DFT results

ordered In0.125Al0.875N (No. 8), nickel incorporated on the indium sublattice (Ni_{In}), ordered compound, μi set to the pure elements / HSE06 hybrid DFT (remark: a hybrid suits this metal reservoir poorly; not checked against measurements) / defect formation enthalpy with the Fermi energy at midgap: 0.72 eV / favored charge state for the Fermi level at the gap center: 0.00 e / defect formation energy ΔHD,q (q = +1, EF = EV): 0.59 eV / defect formation energy ΔHD,q (q = 0, EF = EV): 0.72 eV / defect formation energy ΔHD,q (q = -1, EF = EV): 3.00 eV
In3AlAs4 (P-43m), Cu on In's site, an ordered alloy, with the pure elements as reservoirs / rev-vdW-DF2 with HSE06 band edges (remark: not checked against measurements) / defect formation enthalpy with the Fermi energy at midgap: 1.54 eV / favored charge state for the Fermi level at the gap center: -1 e
cuprite (Cu2O), platinum incorporated on the copper sublattice (Pt_{Cu}), each chemical potential set to the energy per atom of the pure element / rev-vdW-DF2 with HSE06 band edges (remark: not checked against measurements) / defect formation enthalpy with the Fermi energy at midgap: 1.07 eV / favored charge state for the Fermi level at the gap center: 0.00 e
wurtzite AlN (No. 186), sodium at an interstitial site (Na_{i}), each chemical potential set to the energy per atom of the pure element / rev-vdW-DF2 with HSE06 band edges (remark: a lower state may be missing; not checked against measurements) / defect formation enthalpy with the Fermi energy at midgap: 4.82 eV / favored charge state for the Fermi level at the gap center: 1 e
2H-MoS2 (No. 194), lithium at an interstitial site (Li_{i}), each chemical potential set to the energy per atom of the pure element / r2SCAN+rVV10 with HSE06 band edges (remark: a lower state may be missing; not checked against measurements) / defect formation enthalpy with the Fermi energy at midgap: -1.20 eV / favored charge state for the Fermi level at the gap center: 1 e
ordered Hf0.5Zr0.5O2 (No. 65), fluorine at an interstitial site (F_{i}), each chemical potential set to the energy per atom of the pure element / rev-vdW-DF2 with HSE06 band edges (remark: a lower state may be missing; not checked against measurements) / defect formation enthalpy with the Fermi energy at midgap: -1.43 eV / favored charge state for the Fermi level at the gap center: -1 e
2H-MoSe2, zirconium incorporated on the molybdenum sublattice (Zr_{Mo}), each chemical potential set to the energy per atom of the pure element / rev-vdW-DF2 with HSE06 band edges (remark: not checked against measurements) / defect formation enthalpy with the Fermi energy at midgap: -1.16 eV / favored charge state for the Fermi level at the gap center: -2 e
wurtzite CdSe (P63mc), Zr on Cd's site, with the pure elements as reservoirs / HSE06 hybrid DFT (remark: a hybrid suits this metal reservoir poorly; not checked against measurements) / defect formation enthalpy with the Fermi energy at midgap: -1.49 eV / favored charge state for the Fermi level at the gap center: 2 e / defect formation energy ΔHD,q (q = +2, EF = EV): -3.07 eV / defect formation energy ΔHD,q (q = +1, EF = EV): -1.62 eV
α-Si3N4, bromine incorporated on the nitrogen sublattice (Br_{N}), 6c Wyckoff site, 3 Si neighbors at an average of 1.73 Å, chemical potentials referenced to the elemental phases (Δμi = 0) / rev-vdW-DF2 with HSE06 band edges (remark: not converged with the cell's size; not checked against measurements) / defect formation enthalpy with the Fermi energy at midgap: 7.10 eV / favored charge state for the Fermi level at the gap center: 0.00 e
ZnInGaO4 (R3m), interstitial Ar, with the pure elements as reservoirs / r2SCAN with HSE06 band edges (remark: a lower state may be missing; not checked against measurements) / defect formation enthalpy with the Fermi energy at midgap: 5.20 eV / favored charge state for the Fermi level at the gap center: 2 e
zinc-blende CdS, carbon incorporated on the cadmium sublattice (C_{Cd}), each chemical potential set to the energy per atom of the pure element / rev-vdW-DF2 with HSE06 band edges (remark: not checked against measurements) / defect formation enthalpy with the Fermi energy at midgap: 5.21 eV / favored charge state for the Fermi level at the gap center: 2 e
zinc-blende GeSi (F-43m), O on Ge's site, with the pure elements as reservoirs / HSE06 hybrid DFT (remark: not checked against measurements) / defect formation enthalpy with the Fermi energy at midgap: -0.16 eV / favored charge state for the Fermi level at the gap center: 0.00 e / defect formation energy ΔHD,q (q = 0, EF = EV): -0.16 eV / defect formation energy ΔHD,q (q = -1, EF = EV): 0.41 eV
rutile TiO2 (No. 136), niobium incorporated on the titanium sublattice (Nb_{Ti}), each chemical potential set to the energy per atom of the pure element / HSE06 hybrid DFT (remark: a hybrid suits this metal reservoir poorly; not checked against measurements) / defect formation enthalpy with the Fermi energy at midgap: 0.11 eV / favored charge state for the Fermi level at the gap center: 1 e / defect formation energy ΔHD,q (q = +1, EF = EV): -1.60 eV / defect formation energy ΔHD,q (q = 0, EF = EV): 1.55 eV
ZrO2 (P42/nmc), Mo on Zr's site, with the pure elements as reservoirs / r2SCAN with HSE06 band edges (remark: not checked against measurements) / defect formation enthalpy with the Fermi energy at midgap: 5.33 eV / favored charge state for the Fermi level at the gap center: 2 e
wurtzite ZnO (P63mc), Co on Zn's site, with the pure elements as reservoirs / r2SCAN with HSE06 band edges (remark: not checked against measurements) / defect formation enthalpy with the Fermi energy at midgap: 0.88 eV / favored charge state for the Fermi level at the gap center: 1 e
ordered Ge0.25Si0.75 (No. 115), lithium at an interstitial site (Li_{i}), ordered compound, μi set to the pure elements / rev-vdW-DF2 with HSE06 band edges (remark: a lower state may be missing; not checked against measurements) / defect formation enthalpy with the Fermi energy at midgap: -0.07 eV / favored charge state for the Fermi level at the gap center: 1 e
GaAl7N8 (Cm), Cr on Ga's site, an ordered alloy, with the pure elements as reservoirs / rev-vdW-DF2 with HSE06 band edges (remark: not checked against measurements) / defect formation enthalpy with the Fermi energy at midgap: 1.26 eV / favored charge state for the Fermi level at the gap center: 1 e
tetragonal BaTiO3, germanium incorporated on the titanium sublattice (Ge_{Ti}), each chemical potential set to the energy per atom of the pure element / rev-vdW-DF2 with HSE06 band edges (remark: the perfect host is probably unstable at 0 K; not checked against measurements) / defect formation enthalpy with the Fermi energy at midgap: 5.05 eV / favored charge state for the Fermi level at the gap center: 0.00 e
orthorhombic PbZrO3, magnesium incorporated on the lead sublattice (Mg_{Pb}), site 4g, CN = 4 (O), d_avg = 2.50 Å, Δμi = 0 vs. the pure elements / HSE06 hybrid DFT (remark: not checked against measurements) / defect formation enthalpy with the Fermi energy at midgap: -2.18 eV / favored charge state for the Fermi level at the gap center: 0.00 e / defect formation energy ΔHD,q (q = +2, EF = EV): -3.08 eV / defect formation energy ΔHD,q (q = 0, EF = EV): -2.18 eV / defect formation energy ΔHD,q (q = -2, EF = EV): 4.87 eV
cubic SrTiO3 (Pm-3m), interstitial Ta, with the pure elements as reservoirs / rev-vdW-DF2 with HSE06 band edges (remark: a lower state may be missing; an unsure finite-size correction; not checked against measurements) / defect formation enthalpy with the Fermi energy at midgap: -1.21 eV / favored charge state for the Fermi level at the gap center: 5 e
MgAl2O4 spinel, sodium at an interstitial site (Na_{i}), each chemical potential set to the energy per atom of the pure element / HSE06 hybrid DFT (remark: a lower state may be missing; not checked against measurements) / defect formation enthalpy with the Fermi energy at midgap: 2.43 eV / favored charge state for the Fermi level at the gap center: 1 e / defect formation energy ΔHD,q (q = +1, EF = EV): -1.17 eV
C-type Sc2O3, sodium at an interstitial site (Na_{i}), each chemical potential set to the energy per atom of the pure element / rev-vdW-DF2 with HSE06 band edges (remark: a lower state may be missing; not checked against measurements) / defect formation enthalpy with the Fermi energy at midgap: 1.17 eV / favored charge state for the Fermi level at the gap center: 1 e
2H-WSe2, beryllium incorporated on the tungsten sublattice (Be_{W}), each chemical potential set to the energy per atom of the pure element / r2SCAN+rVV10 with HSE06 band edges (remark: a lower state may be missing; not checked against measurements) / defect formation enthalpy with the Fermi energy at midgap: 3.60 eV / favored charge state for the Fermi level at the gap center: -1 e
diamond-cubic Ge, titanium at an interstitial site (Ti_{i}), each chemical potential set to the energy per atom of the pure element / rev-vdW-DF2 with HSE06 band edges (remark: an unsure finite-size correction; a lower state may be missing; not checked against measurements) / defect formation enthalpy with the Fermi energy at midgap: 1.92 eV / favored charge state for the Fermi level at the gap center: 1 e